Compound  Space group  Case  Method  Remark  Result
tetragonal SrTiO$_{3}$  I4/mcm  complex of titanium-site scandium and strontium-site sodium, charge -1, spin 1/2, about C1 symmetry, nucleus: Sc with 6 O at 2.03 to 2.09 Å, part of the defect, 4.32 Å from the atom with the most spin  HSE06  transition-metal guests' couplings missed their lab check; this charge is never the stable one; some of the distortion may be the host's own  A(⁴⁵Sc) principal value of smallest magnitude 0.94 MHz; scandium-45 principal hyperfine parameter of second-largest magnitude 0.97 MHz; eigenvalue of the hyperfine matrix A(⁴⁵Sc) with the largest absolute value 4.88 MHz; core-polarization contribution to the ⁴⁵Sc isotropic hyperfine coupling constant 0.11 MHz
non-crystalline Ga$_{2}$O$_{3}$  -  Ga atom (neighbours O at 1.83, 1.83 and 1.94 Å; H at 1.58 Å; nearest metal Ga at 3.05 Å; 1.58 Å from the defect) at an O vacancy holding one H (charge +1; as H on metal; the missing O was bonded to 3 Ga; nearest metals Ga at 1.9 Å, Ga at 2.2 Å, Ga at 2.6 Å, Ga at 2.7 Å and Ga at 2.9 Å)  r2SCAN  not checked against measurements; a learned potential made the glass; without the cell's charged background, about 0.2 eV higher per unit of positive charge; with the core hole its sign may differ  initial-state chemical shift of the Ga 1s binding energy from its mean in the defect-free film -0.05 eV; initial-state ΔBE(Ga 1s) vs. the same atom without the defect -0.11 eV
Ir(111) surface with a 1/4 ML (2×2) oxygen overlayer in fcc hollow sites  -  intact adsorbed InCl3, coverage 0.98 per nm²  r2SCAN on r2SCAN+rVV10 geometries  partly dissociated, with a bond stretched by over 18%  electron work function (EWF) with adsorbate 6.27 eV
gaseous V(tBu)Cl3  -  name: (tert-butyl)trichlorovanadium  ωB97M-V without VV10//ωB97X-D3(BJ)  not checked against measurements  static isotropic electronic polarizability α$_{iso}$ 19.5 Å^3
AB-type thermal ALD process (A = NiCp2, B = AlH(CH$_{3}$)$_{2}$) for Ni$_{2}$Al$_{3}$ on the Al-terminated Ni$_{2}$Al$_{3}$(10$\bar{1}$1) surface  -  doses: 10 Pa for 2 s then 100 Pa for 10 s, with 5 s purges  a mean-field microkinetic model on optB88-vdW//rev-vdW-DF2 (worse than guessing on published processes)  this model missed its lab check; the model has no sink for the precursor's carbon, so any that stays limits growth; the cycles deposit an excess of the co-reactant's metal, with solid C favoured; the co-reactant alone keeps depositing its own metal; not yet steady  net Al growth per cycle at 200 °C 10000 atoms/nm²; net Ni growth per cycle at 200 °C 0.00 atoms/nm²
Ge–O bond cleavage in Ge(OH)$_{3}$-OSiH$_{3}$ (a cluster model of SiGe oxide) by HF in aqueous solution  -  no further explicit waters, etchant at 1 mol/L, associative path  ωB97M-V/C-PCM//B3LYP-D4  this method missed its lab check  Gibbs energy of activation at 25 °C taken as the largest increase from the reactants or any preceding minimum 79.4 kJ mol⁻¹; common logarithm of the transition-state theory (TST) rate per bond per second in 1 molar etchant at 25 °C -1.1
indium zinc oxide (amorphous, 1 In per 3 Zn)  -  O atom (bonded to 3 In and 1 Zn; 3.96 Å from the defect) at interstitial H (charge +1; as a hydroxyl; nearest metals Zn at 2.3 Å, Zn at 2.4 Å, In at 2.7 Å, Zn at 2.9 Å and Zn at 3.2 Å)  r2SCAN  such values missed their lab check; a learned potential made the glass; includes a lasting rearrangement of the glass  ¹⁷O C_Q -2.50 MHz; electric field gradient asymmetry parameter 0.41
aqueous cleavage of the Hf-O bond of Hf(OH)3-OZr(OH)3 (a cluster model of doped or mixed HfO2) by acid hydrolysis with H3O⁺  -  3 further explicit waters, etchant at 1 mol/L, hydrolysis  ωB97M-V/SMD//B3LYP-D4  this method missed its lab check; includes the metal's uptake of water; the metal may hold too few waters; forms with a further bridge, which can be much lower, were left out  G(reactant complex) − G(separated reactants) at 25 °C -130.2 kJ mol⁻¹; Gibbs energy of activation Δ‡G from separated reactants (hafnium–oxygen bond cleavage, T = 25 °C) -62.4 kJ mol⁻¹
4H-SiC  P6$_{3}$mc  silicon-site rhodium, 4H polytype, charge -2, spin 3/2, on the hexagonal site of Si, about C3v symmetry, nucleus: Rh with 4 C at 2.07 to 2.09 Å, part of the defect and with the most spin  HSE06  transition-metal guests' couplings missed their lab check; the orbital term is left out, and may be large  A$_{iso}$(¹⁰³Rh) 21.1 MHz; anisotropic ¹⁰³Rh hyperfine constant b (A∥ = a + 2b) 0.50 MHz
restructured C54 TiSi$_{2}$(001) with 5.1 S nm⁻² adsorbed on the initially bare surface  -  removal of one surface atom as SiS(g), 1.57 nm² cell  r2SCAN+rVV10  not checked against measurements; a rebuilt layer, which a real surface needn't reach; an upper bound  minimum removal energy over the sites sampled, any ligands coming from the surface 4.73 eV
one F atom replacing one O atom in amorphous Ga-Zn oxide (Ga:Zn atomic ratio 1:2)  -  at an O site originally bonded to Ga at 1.85 Å, Zn at 2.01 Å, Zn at 2.01 Å, Zn at 2.10 Å  HSE06 (relaxed in HSE06)  a learned potential made the glass; not checked against measurements; one site in one model; may include the glass's own relaxation  E$_{CBM}$ - E(+/−) 0.04 eV
Sn-doped monoclinic ZrO$_{2}$ (P21/c) with 6.25% of cation sites substituted  -  clamped to the polar phase's (001) plane at -2% biaxial strain, in its own lowest orientation, one quasi-random Zr30Sn2O64 cell  r2SCAN+rVV10  -  effective coordination number of tin 6.4; average bond length of Sn 2.093 Å; effective coordination number of zirconium 6.6; average bond length of Zr 2.124 Å; effective coordination number of oxygen 3.4; average bond length of O 2.122 Å
Si2N2O  Cmc21  Co on Si's site, charge -1, spin 2, about C1 symmetry, nucleus: Co with 1 O at 1.79 Å and 3 N at 1.88 Å, part of the defect and with the most spin  PBEsol on HSE06 geometries  not checked against measurements  ⁵⁹Co NQCC 144 MHz
hexagonal GaN  -  complex of nitrogen-site phosphorus and gallium-site manganese, charge 0, spin 2, about C3v symmetry, nucleus: Mn with 3 N at 1.99 Å and 1 P at 2.24 Å, part of the defect and with the most spin  PBEsol on HSE06 geometries  -  local spin population from Voronoi analysis 3.544 electrons
amorphous In-Zn oxide (In:Zn = 5:1)  -  O atom (bonded to 3 In and 1 Zn; 2.56 Å from the defect) at an O vacancy holding two H (charge 0; as two H on metals; the missing O was bonded to 3 In; nearest metals In at 2.0 Å, In at 2.1 Å, In at 2.2 Å, In at 3.3 Å and Zn at 3.3 Å)  HSE06 on r2SCAN geometries  such values missed their lab check; a learned potential made the glass  ¹⁷O C_Q -2.12 MHz
missing O atom near the interface of an Al$_{2}$O$_{3}$ film on Al$_{0.25}$Ga$_{0.75}$N(0001)  -  2.7 Å into the amorphous Al2O3 from interface 1, the Ga face, (0001), of Al0.25Ga0.75N against Al2O3, total charge +2, reaction: H in the O vacancy + H on a nearby anion → the vacancy + H2  HISS + transition-state theory with a kT/h prefactor  one path at one site in one model; not checked against measurements  base-10 logarithm of the zero-point-corrected forward rate in s⁻¹ at 125 °C -1.4; base-10 logarithm of the zero-point-corrected forward rate in s⁻¹ at 400 °C 4.7
polar Pca2₁ HfO$_{2}$ with cation-site fractions of 6.25% Sc and 6.25% V  -  stress-free, one quasi-random Hf28Sc2V2O64 cell, uniform polarization reversal with oxygen crossing the cation planes, through Pbcm  r2SCAN+rVV10  this method missed its lab check; real films switch at far lower fields  forward intrinsic coercive field (maximum-slope estimate from the switching path) 14.2 MV/cm; theoretical intrinsic coercivity from the steepest slope of the polarization-reversal path, backward 12.0 MV/cm
amorphous In-Ga-Zn oxide (In:Ga:Zn = 1:4:1)  -  O atom (bonded to 3 Ga; 2.47 Å from the defect) at interstitial H (charge -1; as H on metal; nearest metals Ga at 1.7 Å, Zn at 1.9 Å, Ga at 2.5 Å, Ga at 2.6 Å and Ga at 3.2 Å)  HSE06 on r2SCAN geometries  such values missed their lab check; a learned potential made the glass; usually not the lowest form at this charge  ¹⁷O C_Q -5.03 MHz
single Ir atom adsorbed on clean InP(110)  -  -  r2SCAN+rVV10  this method missed its lab check on barriers; the adatom is metastable, as it's lower once it enters or rearranges the surface; it may sink or react before it hops; it lies within the top layers, so is no ordinary adatom; probably depends on the cell's size  adatom migration barrier for hopping in the most favourable direction 0.467 eV
2×1-reconstructed Si(100) surface with each dimer atom capped by a single hydrogen atom  -  reaction Si-H* + Ga(NMe2)3 → Si-Ga(NMe2)2* + HNMe2 (ligand exchange on a hydrogen-ended surface), 1.18 nm² cell  HSE06-D3(BJ)//r2SCAN+rVV10 with a ωB97M-V cluster correction  not checked against measurements  E(TS) − E(adsorbed reactants) 0.86 eV; relative energy of the TS (separated reactants = 0) 0.12 eV; E(TS) − E(adsorbed products) 1.86 eV; overall energy barrier including desorption (largest rise from any state to a subsequent one) 0.99 eV
GaSb  F$\bar{4}$3m  recoil event initiated on the gallium sublattice, bonded to 4 Sb, 144-atom cell at 0 K, kicked along [-1 -0.72 0.65], 11° from pointing at a bonded neighbour, on a line that passes 0.5 Å from the Sb atom 2.6 Å ahead, one trajectory after a recoil of 15.7 eV  r2SCAN molecular dynamics  the pseudopotentials are a few % off in the closest collision  PKA displacement magnitude Δr(t = 651.74 fs) 1.86 Å
corundum (Al$_{2}$O$_{3}$)  -  interstitial iridium atom, charge +2, spin 1/2, about Ci symmetry, nucleus: Al with 6 O at 1.78 to 2.15 Å, 2.29 Å from the atom with the most spin, mean of 2 alike  PBEsol on HSE06 geometries  the isotropic part lacks core polarization  isotropic hyperfine parameter a for ²⁷Al -6.31 MHz; ²⁷Al dipolar hyperfine coupling b (A$_{∥}$ = a$_{iso}$ + 2b) 0.89 MHz
magnesium and tungsten co-doped AlN, hexagonal BN-like polymorph with planarity enforced, 12.5% and 4.17% of cation sites respectively  -  stress-free, one quasi-random Al40Mg6W2N48 cell  r2SCAN  not checked against measurements  energy relative to the wurtzite-type (B4) structure 139.2 meV per formula unit
(111)-oriented polar orthorhombic ZrO$_{2}$ (space group Pca2_1) between short-circuited (0001)-oriented ruthenium electrodes  -  6 cation planes thick, hcp Ru strained to fit the film, abrupt single-domain model, polarization counted from cubic fluorite, with 1/2 F added for each outermost cation at its top interface, polarized toward the top interface  r2SCAN+rVV10  not checked against measurements; the film became distorted at an interface; includes any change in the interface's reconstruction  energy change from the stoichiometric interface (relative to F2 at 0 K, uncorrected) -3.91 eV per F added